Calculated properties

* La4YN5 (space group I4): HSE06+SOC intrinsic a-axis conductivity normalised by the relaxation time τ at 600 K 0.00093 ×10¹⁸ per Ω m s, intrinsic a-axis conductivity normalised by the relaxation time τ at 900 K 0.037 ×10¹⁸ per Ω m s, undoped electrical conductivity over relaxation time along the c axis at 600 K 0.00034 ×10¹⁸ per Ω m s, undoped electrical conductivity over relaxation time along the c axis at 900 K 0.015 ×10¹⁸ per Ω m s
* IrPt2Cu (space group Cmmm), 193Ir Mössbauer resonance: r2SCAN electric quadrupole splitting at the iridium nucleus 1.03 mm/s, electric field gradient (EFG) V_zz at iridium nuclei 6.68 ×10²¹ V/m², iridium electric field gradient (EFG) asymmetry parameter 0.14
* Ba2GaNbO6 (space group Fm-3m), W on Nb's site: r2SCAN with HSE06 band edges ZPL for capture of a valence-band hole (initial charge state 0) 3.98 eV, relaxation energy for hole capture in charge state 0 1.00 eV, average phonon energy for hole capture in charge state 0 78 meV, vertical emission energy for radiative hole capture by the 0 state 2.98 eV, PL FWHM (300 K, hole capture, initial charge 0) 0.69 eV
* Hf3N4 (space group C2/m), native N interstitial: r2SCAN with HSE06 band edges (remark: further charges may be stable) (0/-1) acceptor level below the conduction band 0.10 eV
* Ag3(CO3)2 (space group P-1): r2SCAN+rVV10 E(VB) − E(VB−1) in the spin channel of the valence-band maximum 0.43 eV
* Sr3GeO5 (space group P4/ncc), native Sr interstitial, in the growth that favours it most: r2SCAN with HSE06 band edges (remark: further charges may be stable) defect formation energy of the +2 charge state for E_F at the valence band edge -0.79 eV
* TaWNi14 (space group P4/mmm): r2SCAN+SOC magnetic anisotropy constant K 0.22 MJ/m³, MCA energy 0.062 meV per magnetic atom, anisotropy field B_a 2.2 T, dimensionless magnetic hardness (κ) 2.05, upper bound on (BH)_max 13 kJ/m³
* LaAu4Al4 (space group P42/nmc), 197Au Mössbauer spectrum: r2SCAN electric quadrupole splitting at the gold nucleus -1.63 mm/s, electric field gradient (EFG) V_zz at gold nuclei -14.9 ×10²¹ V/m², gold electric field gradient (EFG) asymmetry parameter 0.46
* CdBeTe2 (space group Cm): r2SCAN+SOC Seebeck coefficient at zero doping and T = 900 K -148 μV/K
* HfO2 (space group Pca21), Al in an interstitial position, in the growth that favours it most: r2SCAN with HSE06 band edges formation energy for E_F in the middle of the band gap 1.06 eV
* K2Hg2F7 (space group Cmmm): HSE06 theoretical VBM–CBM gap 0.24 eV
* Sr3PtAu (space group P21/c), 197Au Mössbauer resonance: r2SCAN electric quadrupole splitting at the gold nucleus -1.26 mm/s, electric field gradient (EFG) V_zz at gold nuclei -11.5 ×10²¹ V/m², gold electric field gradient (EFG) asymmetry parameter 0.45
* MnV4O12 (space group C2), at 300 K: r2SCAN+U single-grain lattice thermal conductivity κ_l (a axis, 100 nm grain) 1.2 W m-1 K-1, grain-interior phonon thermal conductivity parallel to c at 100 nm grain size 1.7 W m-1 K-1
* BiIn2GaS6 (space group P21/m): r2SCAN+SOC carrier concentration n = p in the undoped material at 900 K 2.3e+15 cm^-3
* Ca3Pt2Ge3 (space group Cmcm): r2SCAN electric field gradient (EFG) V_zz at platinum nuclei 19.5 ×10²¹ V/m², platinum electric field gradient (EFG) asymmetry parameter 0.27
* K2CdPb (space group Cmcm): r2SCAN+SOC (remark: The undoped crystal's own electrons and holes change the coefficient by 10 μV/K or more up to 10¹⁸ per cm³ at 300 K, up to 10¹⁹ at 600 K and up to 10²⁰ at 900 K, and the second set's often at heavier doping and lower temperature too. Those values hang on the gap, and on giving electrons and holes the same relaxation time. r2SCAN usually makes a gap too narrow. HSE06 gives these bands a gap of 0.36 eV) undoped thermopower S at room temperature with relaxation time inversely proportional to the DOS -384 μV/K, undoped thermopower S at 600 K with relaxation time inversely proportional to the DOS -233 μV/K